Calculated properties

formula, system, functional, remark, lowest temperature of the ALD window (scanned from 50 to 400 °C) [°C]
"thermal ALD of Ru on Ru(10-15) from Ru(cymene)(chd), then O3", "doses: 10 Pa for 2 s then 100 Pa for 10 s, with 5 s purges, chd: 1,3-cyclohexadiene, cymene: p-cymene", a mean-field microkinetic model on rev-vdW-DF2 (worse than guessing on published processes), "this model missed its lab check; every site acts as a step edge in the model; the precursor already loosens a ligand as it lands; the model has no sink for the precursor's carbon, so any that stays limits growth; saturation is unsure, as dense layers rebuild the surface; rests on which adsorbates are assumed to crowd each other; the precursor may go on decomposing, so the real window may end far lower", 350
thermal ALD of Ni on Ni(111) using Ni(acac)2 and H2O2, "doses: 10 Pa for 2 s then 100 Pa for 10 s, with 5 s purges, acac: acetylacetonate", a mean-field microkinetic model on rev-vdW-DF2 (worse than guessing on published processes), "this model missed its lab check; may miss an oxide, with no Hubbard U; the model has no sink for the precursor's carbon, so any that stays limits growth; rests on which adsorbates are assumed to crowd each other; the precursor may go on decomposing, so the real window may end far lower; the film may be impure", 200